Computed values

compound  symmetry  case  functional  remark  result  measured
rock-salt ZnO  Fm-3m  (001) surface, 12.8 Å film  PBEsol  -  ionization potential 5.2 eV  ZnO (P63mc): ionisation energy = 8 eV (approximate)
RbPb2AsBr2  #187  -  r²SCAN+rVV10  -  second-order elastic constant C13 23.10 GPa; second-order elastic constant C33 61.44 GPa; second-order elastic constant C44 20.82 GPa; Poisson's ratio ν_H in the Hill approximation 0.310; longitudinal wave velocity of the polycrystalline aggregate 2.850 km s⁻¹; polycrystalline transverse sound velocity 1.494 km s⁻¹  -
ordered In0.25Ga0.25Al0.5P  #111  Pb_In defect, 1 in 4  PBE  -  calculated largest gap near E_F 0.858 eV; calculated energy gap between occupied and unoccupied states 0.000 eV  -
(0001)-oriented Pb3Sn surface  #194  14.1 Å film  PBE  doubtful: it includes the strain energy of another functional's geometry  γ_surf 0.3 J/m2  -
(100)-oriented CaCo2P2 surface  #139  3.8 Å film  PBEsol  -  electronic DOS in a window of about ±0.2 eV centered on the Fermi energy 0.907 states/eV per atom; maximum site-projected spin moment 0.000 μB  -
RuNiSi4  #123  Pd_Ru defect, 1 in 4  revTPSS  doubtful: it includes the strain energy of another functional's geometry  substitution energy 0.0 eV  -
AgCrTe2  R3m  (11-20) surface, 6.2 Å film  r²SCAN  -  vacuum work function 5.1 eV  -
Si4GeC  Pm  Sb substituting for Si (site 7 of 8), 1 in 24  MACE-MPA-0 (machine-learned potential)  -  substitution energy -0.5 eV  -
Mg3Se2S  #36  -  LDA  -  formation energy -1.4 eV/atom  -
(11-20)-oriented AgCuAl3 surface  #156  4.2 Å film  LDA  -  electronic DOS in a window of about ±0.2 eV centered on the Fermi energy 0.369 states/eV per atom  -
(101)-oriented titanium diantimonide surface  #140  4.4 Å film  PBE  -  electronic DOS in a window of about ±0.2 eV centered on the Fermi energy 0.989 states/eV per atom  -
(10-10)-oriented 2H-carborundum surface  -  16.0 Å film, hydrogen-capped  HSE06@PBE  -  calculated direct band gap 3.921 eV  bulk SiC (3C, F-43m): smallest direct gap = 6.0 eV (298 K)